Simulation summary

SrCa3Zn4O8 in Pm
functional: DFT-PBEsol
energy of mixing from SrZnO2 and CaZnO2 in the Pnma structure: 9.961 meV/atom

CuAg₂Co in R3m, #160, (112̄0) facet, 6.8 Å thick film
functional: EAM (force field)
surface energy: 1.26 J/m²